First-principles data

| crystal | symmetry | theory | result | expt. |
|---|---|---|---|---|
| Ca2InVO6 | P4/mmm | PET-OMAD-S (machine-learned potential) | volume 12.3 Å³ per atom | - |
| chalcopyrite CuGaS2 | I-42d | hybrid DFT (HSE06) | calculated smallest direct gap 2.176 eV | band gap 2.38 eV (chalcopyrite, 298 K) |